1. LaScRhSi2 (I-4m2), (100) surface, 6.2 Å film: vdW-DF electronic DOS in a window of about ±0.2 eV centered on the Fermi energy 0.639 states/eV per atom
2. Ga3InAsSb3 (R3m), neutral point defect H_i, 32-atom cell, from the pure elements: r2SCAN+D4 (remark: doubtful: it includes the strain energy of another functional's geometry) E_f 1.11 eV
3. Pt3Ti2NiAl9 intermetallic (R3): r2SCAN ρ 6.608 g/cm3, average nearest-neighbor distance ⟨d_NN⟩ 2.532 angstrom, lattice parameter a 7.403 angstrom, c 15.61 angstrom, average nearest-neighbor distance around Ni (CN = 11) 2.670 angstrom, average nearest-neighbor distance around Ti (CN = 11) 2.738 angstrom
4. Mg5VO6 (C2/m), (010) surface, 13.4 Å film: HSE06 (remark: doubtful) net spin moment 0.22 μB per atom
5. W2S3Te, point defect Se_S (site 2 of 3) in a sheet, 4.17% Se: HISS (remark: doubtful) E_vac − E_VBM 6.42 eV
6. rubidium manganese bromide Rb4MnBr6 (R-3c), neutral point defect V_Rb (6-fold site), 44-atom cell, from the pure elements: PET-OMat-S (machine-learned potential) E_f 2.85 eV
7. Ca3ZnAl3Sn2 intermetallic (P-62m), (10-10) surface, 18.8 Å film: HSE06 (remark: doubtful: it includes the strain energy of another functional's geometry) surface energy per unit area 0.80 J/m^2
8. indium aluminum phosphide In2AlP3 (Cmc2_1), (110) surface, 11.9 Å film: PET-OMat-S (machine-learned potential) surface energy per unit area 0.56 J/m^2